Computed values

Q: What does r2SCAN+rVV10 give for HfInCuTe3 [Cmcm, #63]?
A: The electron mass parallel to the a-axis is 0.15 m_e, the electron effective mass along c is 0.68 m_e and the electron effective mass m_e* along the b direction is 1.6 m_e.

Task: estimate the r2SCAN+U+rVV10 result for Co2PbCl6 [C2/m, #12].
Answer: electron effective mass m_e* along the b direction 6.2 m_e and electron m* at 3° relative to the a axis 20 m_e

Task: estimate the r2SCAN+rVV10 result for C4H8Br2CdO4Pb2 [P-1].
Answer: electron effective mass at 13° from the b axis 0.96 m_e, m_e* (16° from [101]) 2.1 m_e and m_e* (12° from [10−1]) 4.6 m_e

Q: What does r2SCAN give for Np2CdMgO8 [Cmmm, #65]?
A: The electron effective mass along c is 1.7 m_e, the electron mass parallel to the a-axis is 10 m_e and the electron effective mass m_e* along the b direction is 13 m_e.